1. Ru2AlGe in P4/mmm: DFT-r2SCAN (remark: doubtful) density of states within about 0.4 eV of the Fermi energy 0.390 states/eV per atom
2. Hf4N3 in I4/mmm, Bi_Hf center (5-fold site), 5% Bi doping: DFT-PBEsol density of states within about 0.4 eV of the Fermi energy 0.444 states/eV per atom
3. Na3AgIn2 in Fd-3m, Au_Ag center, 1-in-4 replacement: r²SCAN+D4 density of states within about 0.4 eV of the Fermi energy 0.330 states/eV per atom
4. NbZrO4 in P-4m2, with -2.4% equibiaxial strain applied parallel to (001): DFT-PBEsol (remark: doubtful) density of states within about 0.4 eV of the Fermi energy 0.528 states/eV per atom
5. ordered NbSSe0.5Te0.5 in P3m1, Va_Se^0 center, supercell size: 24 atoms: PBE+rVV10L (remark: doubtful) density of states within about 0.4 eV of the Fermi energy 0.636 states/eV per atom
6. InAsCrO6 in P312: PW91 density of states within about 0.4 eV of the Fermi energy 0.294 states/eV per atom, spin polarization near E_F 99.84 %, largest local magnetic moment (spin contribution) 2.052 μ_B
7. ordered Hf0.25Zr0.5Ti0.25N in P2/m, W_Zr center (site 2 of 2), 1-in-8 replacement: r²SCAN+rVV10 density of states within about 0.4 eV of the Fermi energy 0.347 states/eV per atom
8. MnAu2Al in Fm-3m, neutral Au vacancy, 32-atom cell: DFT-PBEsol density of states within about 0.4 eV of the Fermi energy 0.408 states/eV per atom, spin polarization near E_F -26.91 %, net spin magnetic moment per cell 31.48 μ_B, largest local magnetic moment (spin contribution) 3.992 μ_B
9. δ-AuSn in P6_3/mmc: BLYP density of states within about 0.4 eV of the Fermi energy 0.343 states/eV per atom
10. Hf4TiS2Se8 in P3m1, neutral S-on-Hf antisite (site 1 of 4), 45-atom cell: PBE+D3(BJ) (remark: doubtful) density of states within about 0.4 eV of the Fermi energy 0.141 states/eV per atom
11. NbSnS4 in P-3m1, Br_S center (next to 3 Nb), 1-in-16 replacement: PBE+D3(BJ) density of states within about 0.4 eV of the Fermi energy 0.312 states/eV per atom
12. cubic ReO3: DFT-r2SCAN (remark: doubtful) density of states within about 0.4 eV of the Fermi energy 0.277 states/eV per atom